* half-monolayer (2×1) phase of O in triply coordinated sites on Mo(110), Si atom (bonded to 3 H and N; Si-N 1.73 Å; one of 2 alike) of intact adsorbed trisilylamine, adsorbed at a surface density of 0.89 × 10¹⁴ per cm²: r2SCAN+rVV10 (remark: at best metastable, as a reacted form is lower) length of the shortest silicon–hydrogen bond 1.47 Å, max. Si-H bond distance 1.54 Å, height above the topmost non-hydrogen atom of the adsorbate-free surface 2.2 Å
* β-Si₃N₄(0001) surface with 6.0 NH₂ and 6.0 NH groups per nm², Si atom (in C4H12NSi; bonded to 2 H and N, and to N of the surface) of the adsorbed product of the step N-H* + SiH2(NHtBu)2 → N-SiH2(NHtBu)* + tBuNH2, adsorbed at a surface density of 0.67 × 10¹⁴ per cm²: r2SCAN+rVV10 (remark: the product may have lower forms) length of the shortest silicon–hydrogen bond 1.49 Å, max. Si-H bond distance 1.50 Å, d(Si–N) 1.73 Å, Si–N bond length to the surface 1.70 Å, height above the topmost non-hydrogen atom of the adsorbate-free surface 1.6 Å
* clean MgO(100) surface, Si atom (bonded to 3 H and N; one of 2 alike) of intact adsorbed trisilylamine, adsorbed at a surface density of 0.71 × 10¹⁴ per cm²: r2SCAN+rVV10 (remark: at best metastable, as a reacted form is lower) length of the shortest silicon–hydrogen bond 1.48 Å, max. Si-H bond distance 1.50 Å, d(Si–N) 1.76 Å, height above the topmost non-hydrogen atom of the adsorbate-free surface 2.9 Å
* bare monoclinic-phase ZrO₂ (1̄11) substrate, Si atom (in SiH3; bonded to 3 H, and to O of the surface) of reacted SiH4 (split into SiH3 (on O) and H (on Zr)), adsorbed at a surface density of 0.75 × 10¹⁴ per cm²: r2SCAN+rVV10 (remark: other products may be lower) length of the shortest silicon–hydrogen bond 1.48 Å, max. Si-H bond distance 1.50 Å, Si–O bond length to the surface 1.65 Å, height above the topmost non-hydrogen atom of the adsorbate-free surface 1.6 Å
* dehydrated a-SiO₂ surface carrying free OH groups (1.4 per nm²) alongside strained, exposed Si atoms, Si atom (in SiH3; bonded to 3 H, and to O of the surface) of reacted SiH4 (split into SiH3 (on O) and H (on Si)), adsorbed at a surface density of 0.69 × 10¹⁴ per cm²: r2SCAN+rVV10 (remark: one small patch, and a learned potential made the glass; the surface is metastable, as it has a lower form; other products may be lower) length of the shortest silicon–hydrogen bond 1.48 Å, max. Si-H bond distance 1.49 Å, Si–O bond length to the surface 1.64 Å, height above the topmost non-hydrogen atom of the adsorbate-free surface 0.8 Å
* Ru(0001), with a quarter layer of O in hcp hollows (2×2), Si atom (bonded to 3 H and N; Si-N 1.74 Å; one of 2 alike) of intact adsorbed trisilylamine, coverage 0.99 per nm²: r2SCAN+rVV10 (remark: at best metastable, as a reacted form is lower) length of the shortest silicon–hydrogen bond 1.47 Å, max. Si-H bond distance 1.57 Å, height above the topmost non-hydrogen atom of the adsorbate-free surface 1.8 Å
* surface-hydroxylated m-HfO₂(1̄11) (2.3 OH_t and 2.3 OH_br per nm²), Si atom (bonded to 2 H and Si, and to O of the surface) of intact adsorbed Si2H6, adsorbed at a surface density of 0.76 × 10¹⁴ per cm²: r2SCAN+rVV10 length of the shortest silicon–hydrogen bond 1.49 Å, max. Si-H bond distance 1.62 Å, bonded Si–Si distance 2.34 Å, Si–O bond length to the surface 1.72 Å, height above the topmost non-hydrogen atom of the adsorbate-free surface 0.5 Å